Computed values

Crystal & System & Method & Remark & Result \\
\hline
bare ruthenium(0001) & reaction Mo(cht)(CO)3 → C10H7MoO3* + H* (by C-H scission; Mo(cht)(CO)3 = tricarbonyl(cycloheptatriene)molybdenum), 1.01 nm² cell & rev-vdW-DF2//r2SCAN+rVV10 & not checked against measurements; other bonds change too & reaction energy (from the separated reactants to the adsorbed products, with the surface annealed) -4.34 eV \\
amorphous SiO2 surface bearing 4.1 OH groups per nm² & reaction OH* + iPrOH → OiPr* + H2O (iPrOH = isopropanol), 1.45 nm² cell & HSE06-D3(BJ)//r2SCAN+rVV10 & not checked against measurements; one patch of a glass that a learned potential made; the slab has a lower form & reaction energy (from the separated reactants to the separated products) -0.16 eV \\
reaction Si(CH3)(OCH(CH2N(CH3)2)(CH3))* → SiOCH(CH2N(CH3)2)(CH3)* + CH3* on Cu(111) & - & r2SCAN+rVV10//rev-vdW-DF2 & not checked against measurements & reaction energy (each species adsorbed separately) 0.94 eV \\
reaction NiI* → Ni* + I* on Ni-terminated δ-Ni2Si(100) (axes b < a < c) & - & optB88-vdW//rev-vdW-DF2 & this method puts whole depositions too far uphill & reaction energy (each species adsorbed separately) 0.15 eV \\
Si(100)-(2×1) with 0.5 ML OH and 0.5 ML H, one of each per dimer, every OH on the same side of the dimer row & reaction O-H* + O-Si(SiCl3)Cl2* → (O)2Si(SiCl3)Cl* + HCl (later ligand exchange; following O-H* + Si2Cl6 → O-Si(SiCl3)Cl2* + HCl; the grafted Si is bonded to one O of the surface; SiCl3 = trichlorosilyl), 1.18 nm² cell & HSE06-D3(BJ)//r2SCAN+rVV10 & not checked against measurements & reaction energy (to the separated products, at the best site found) 0.52 eV \\
elementary step CH2CNH* → CH2CN* + H* on the Si-terminated (011) surface of IrSi (axes b < a < c) & - & rev-vdW-DF2 & not checked against measurements & reaction energy (each species adsorbed separately) 0.43 eV \\
decomposition of surface-bound CH2CHCH2O to surface-bound CH2CHCHO and hydrogen adatom on Rh(111) & - & RPBE//rev-vdW-DF2 & not checked against measurements & reaction energy (each species adsorbed separately) -0.56 eV \\
clean (10-10) surface of AlN & etch step (*Cl)2(*N)AlCl → the surface without it + AlCl3(g) (AlCl3 leaving; once the site has reacted with 3 Cl2), 0.93 nm² cell & RPBE//r2SCAN+rVV10 & not checked against measurements & reaction energy (to the separated products) 1.08 eV \\
Ta(110) at a terrace loading of 3.3 Br/nm² & etch step *TaBr3 + *Br → TaBr4(g) (the Ta is an adatom, and takes Br from the terrace), 1.23 nm² cell & RPBE//r2SCAN+rVV10 & not checked against measurements; its electronic state is in doubt & reaction energy (to the adsorbed products, before desorption) 0.31 eV \\
the reaction SiHN(CH3)2* → N(CH3)2* + SiH* on Mo(110) & - & r2SCAN+rVV10//rev-vdW-DF2 & not checked against measurements & reaction energy (each species adsorbed separately) -0.40 eV \\
bare germanium (001) wafer surface, 2×1 reconstructed & reaction As (second layer) + Ge (top layer) → As (top layer) + Ge (second layer) (direct exchange between the top two layers; the two bonded atoms swap places directly, with no adatom or vacancy to help), 2.56 nm² cell & rev-vdW-DF2//r2SCAN+rVV10 & not checked against measurements & reaction energy -0.35 eV \\
otherwise clean Si(001)-2×1 with one C atom at the nearest like top-layer site not bonded to the site & reaction GeH3* → GeH2* + H* (decomposition of an adsorbed fragment; the group's H moves to a surface Si atom that is three or more bonds from its site, and its Ge atom bonds to a surface Si atom that is bonded to its site) at the two atoms of one dimer (Si-GeH3 and Si-H), 2.36 nm² cell & HSE06-D3(BJ)//r2SCAN+rVV10 & not checked against measurements; a bare dimer is flat rather than buckled in some state & reaction energy 0.02 eV; reaction energy (to the product, at the best site found) -0.91 eV \\
the reaction SiI2CH2CHCH2* → SiICH2CHCH2* + I* on Ni/Si-terminated NiSi(010) (axes b < a < c) & - & rev-vdW-DF2 & not checked against measurements & reaction energy (each species adsorbed separately) -0.31 eV \\
HCl* → Cl* + H* on Ir(111) & - & r2SCAN+rVV10//rev-vdW-DF2 & not checked against measurements & reaction energy (each species adsorbed separately) -1.36 eV \\
otherwise clean Ge(111)-2×2 with adatoms & reaction H* + H* → H2(g) (recombinative desorption) at an adatom and the nearest rest atom (Ge-H and Ge-H), 1.66 nm² cell & rev-vdW-DF2//r2SCAN+rVV10 & not checked against measurements; other bonds change too & reaction energy (to the separated products) 0.19 eV; reaction energy (to the adsorbed products, before desorption) 0.16 eV; desorption energy of the gaseous product 0.03 eV \\
decomposition of surface-bound Ru(C2H5)Cl3 to surface-bound RuCl3 and C2H5 on aluminum-terminated RuAl(100) & - & r2SCAN+rVV10//rev-vdW-DF2 & this method puts whole depositions too far uphill; a bond is so stretched that an adsorbate may be little more than its pieces & reaction energy (each species adsorbed separately) 0.76 eV \\